First-principles data

Lu2ScO2 (space group I4/mmm), on the lattice of Lu2BiO2 by SevenNet-0 (machine-learned potential) -> single-crystal elastic constant C11 96.32 GPa, single-crystal elastic constant C12 75.31 GPa, single-crystal elastic constant C13 6.98 GPa, single-crystal elastic constant C33 20.11 GPa, single-crystal elastic constant C44 17.82 GPa, VRH Poisson's ratio 0.223